{"formula": "CrNi₂Ir(101) slab", "sg": "I4̄m2", "case": "top layer a half layer of Ni, then Ni and Ir and, on the other side, top layer a half layer of Ni, then Cr", "xc": "r²SCAN", "mean surface energy γ [J/m^2]": 2.75, "tensile surface stress averaged over both faces and all in-plane directions [N/m]": 1.1}
{"formula": "X2-Y2SiO5", "sg": "C2/c", "case": "O vacancy, site 8f at 0.09 0.5 0.14, in the growth that favours it most", "xc": "r²SCAN with HSE06 band edges", "remark": "further charges may be stable", "formation energy (EF = Eg/2) [eV]": 0.51}
{"formula": "YHfRh₂(001) slab", "sg": "P4/mmm", "case": "top layer a half layer of Y, then Rh", "xc": "r²SCAN", "azimuthally averaged tensile surface stress [N/m]": 2.8}
{"formula": "normal spinel magnesium indium sulfide", "case": "Sn-on-In substitution, at the chemical potential limit most favorable to the defect", "xc": "r²SCAN with HSE06 band edges", "ΔEf(q = +1) with the Fermi energy at the VBM [eV]": -1.52, "ΔEf(q = -1) with the Fermi energy at the VBM [eV]": 2.88}